Relaxed structures from a DFT study of the aqueous cleavage of the Si-N bond of Si(SiH3)2(NH2)-NHSiH3 (a cluster model of silicon-rich nitride) by HF2⁻; 3 further explicit waters

They can include metastable forms and fragments. Learned potentials proposed many of the starting structures.

The reactants' complex (2 F, 19 H, 2 N, 3 O and 4 Si atoms, charge -1, singlet), relaxed in B3LYP-D4 in a continuum of water:
30
pbc="F F F"
N 1.367 0.869 -0.152
Si 0.72 -0.848 -0.206
Si 2.268 -2.157 0.982
Si 0.611 -1.468 -2.469
N -0.809 -0.831 0.563
Si -2.412 -0.859 -0.087
F 1.114 1.727 2.336
F -0.346 2.511 -1.269
O -2.178 1.816 -2.952
O -0.965 3.053 1.273
O -0.244 -0.176 3.425
H 1.376 1.223 0.853
H 2.315 0.971 -0.534
H 3.64 -1.957 0.445
H 1.897 -3.588 0.831
H 2.259 -1.808 2.427
H 2.003 -1.524 -2.988
H -0.167 -0.5 -3.283
H 0 -2.817 -2.583
H -0.752 -0.702 1.587
H -3.229 -1.905 0.581
H -2.307 -1.167 -1.533
H -3.117 0.437 0.082
H 0.723 1.538 -0.679
H -2.001 0.89 -3.174
H -1.463 2.06 -2.298
H -0.216 2.593 1.723
H -0.795 2.891 0.312
H 0.39 -0.838 3.737
H 0.318 0.565 3.052

The products' complex (2 F, 19 H, 2 N, 3 O and 4 Si atoms, charge -1, singlet), relaxed in B3LYP-D4 in a continuum of water:
30
pbc="F F F"
N 1.008 1.784 -0.641
Si 0.534 -0.134 -1.12
Si 0.472 0.374 -3.424
Si 2.505 -0.95 -0.112
N -2.593 -2.053 0.096
Si -2.045 -2.989 1.461
F 1.464 2.36 2.035
F 0.105 -1.792 -1.527
O -0.219 4.306 1.834
O -0.844 0.098 -0.189
O -0.176 0.4 2.548
H 0.255 2.427 -0.906
H 1.845 2.103 -1.138
H -0.867 0.03 -3.985
H 1.472 -0.442 -4.171
H 0.737 1.803 -3.765
H 3.404 0.092 0.46
H 2.161 -1.892 0.991
H 3.312 -1.724 -1.099
H -2.49 -2.498 -0.818
H -2.274 -2.175 2.678
H -0.598 -3.255 1.284
H -2.74 -4.295 1.631
H 0.43 3.548 1.921
H -1.024 3.898 1.486
H 1.189 1.948 0.375
H -1.464 -0.683 -0.137
H -0.49 0.251 1.632
H 0.473 1.146 2.433
H -3.545 -1.685 0.165

An intermediate (2 F, 19 H, 2 N, 3 O and 4 Si atoms, charge -1, singlet), relaxed in B3LYP-D4 in a continuum of water:
30
pbc="F F F"
N 1.365 0.128 0.532
Si -0.334 1.27 0.203
Si 1.03 3.192 0.331
Si -1.301 0.478 2.203
N -0.542 0.438 -1.322
Si -1.612 0.939 -2.588
F -1.793 2.212 -0.094
F 0.979 -2.657 0.191
O 1.304 -3.055 2.75
O 1.486 -1.805 -2.24
O -1.58 -2.208 -0.268
H 1.183 -0.894 0.482
H 2.099 0.314 -0.159
H 1.701 3.285 1.661
H 2.124 3.141 -0.684
H 0.291 4.468 0.122
H -1.388 1.596 3.188
H -2.694 0.004 1.975
H -0.555 -0.623 2.877
H 0.202 -0.192 -1.636
H -3.043 0.74 -2.248
H -1.3 0.084 -3.765
H -1.437 2.357 -3.002
H 1.782 0.308 1.449
H 0.771 -2.36 3.164
H 1.177 -2.912 1.774
H 1.305 -2.2 -1.347
H 0.893 -2.274 -2.845
H -0.645 -2.458 -0.055
H -1.47 -1.315 -0.649

An intermediate (2 F, 19 H, 2 N, 3 O and 4 Si atoms, charge -1, singlet), relaxed in B3LYP-D4 in a continuum of water:
30
pbc="F F F"
N 1.748 0.032 -0.339
Si 0.106 1.199 -0.103
Si -1.656 2.806 0.336
Si 0.216 1.854 -2.437
N -0.991 -0.265 -0.454
Si -1.984 -0.96 0.782
F 0.154 0.661 1.587
F 1.289 2.42 0.349
O 0.384 -2.503 -1.374
O 1.404 -1.338 2.905
O 1.706 -3.363 0.952
H 1.748 -0.487 -1.22
H 1.224 -3.057 0.151
H -3.025 2.408 -0.14
H -1.42 4.117 -0.363
H -1.883 3.219 1.765
H 1.017 0.983 -3.368
H 0.76 3.231 -2.676
H -1.146 1.886 -3.072
H 0.948 -0.579 2.479
H -2.686 0.024 1.653
H -3.041 -1.778 0.12
H -1.216 -1.87 1.666
H -0.139 -1.702 -1.065
H -0.281 -3.13 -1.694
H -1.535 -0.117 -1.307
H 2.266 -0.99 3.177
H 2.59 0.612 -0.33
H 1.858 -0.661 0.405
H 1.584 -2.651 1.616

An intermediate (2 F, 19 H, 2 N, 3 O and 4 Si atoms, charge -1, singlet), relaxed in B3LYP-D4 in a continuum of water:
30
pbc="F F F"
N 1.626 0.859 -0.061
Si -0.177 1.607 0.25
Si -2.365 2.508 0.751
Si -0.639 1.583 -2.128
N -0.833 -0.316 0.379
Si -1.05 -0.996 2.018
F 0.202 1.464 1.936
F 0.546 3.172 0.21
O 1.098 -1.762 -0.948
O 3.673 -2.123 -0.53
O 0.497 -4.017 0.245
H 1.583 -0.102 -0.47
H 0.7 -3.152 -0.241
H -3.474 1.496 0.775
H -2.812 3.508 -0.274
H -2.491 3.234 2.057
H 0.344 0.899 -3.035
H -0.783 2.96 -2.698
H -1.949 0.913 -2.424
H 2.691 -1.978 -0.718
H -1.9 -0.101 2.827
H -1.743 -2.301 1.868
H 0.276 -1.219 2.623
H -0.162 -0.936 -0.167
H 0.908 -1.807 -1.897
H -1.719 -0.376 -0.136
H 4.083 -1.261 -0.689
H 2.158 1.448 -0.706
H 2.174 0.804 0.802
H -0.462 -4.01 0.378

An intermediate (2 F, 19 H, 2 N, 3 O and 4 Si atoms, charge -1, singlet), relaxed in B3LYP-D4 in a continuum of water:
30
pbc="F F F"
N -0.585 -0.57 -1.393
Si 0.358 -1.129 0.097
Si 0.203 -3.49 -0.381
Si 2.519 -0.907 -0.973
N 0.448 0.876 0.709
Si 1.15 1.213 2.317
F 1.189 -1.418 1.627
F -1.137 -1.134 1.019
O -0.766 2.036 -1.986
O -3.128 0.719 1.437
O -2.225 2.993 0.081
H -0.694 1.03 -1.773
H -1.611 3.523 0.61
H -1.194 -4.024 -0.548
H 0.831 -4.438 0.602
H 0.866 -3.852 -1.682
H 2.491 -0.995 -2.473
H 3.276 0.365 -0.704
H 3.476 -1.988 -0.565
H -0.51 1.237 0.666
H 1.063 2.681 2.537
H 2.573 0.827 2.326
H 0.353 0.54 3.359
H -1.211 2.086 -2.844
H -1.695 2.692 -0.705
H 0.948 1.404 -0.014
H -2.43 0.05 1.29
H -0.197 -0.968 -2.251
H -1.559 -0.884 -1.357
H -2.803 1.522 0.97
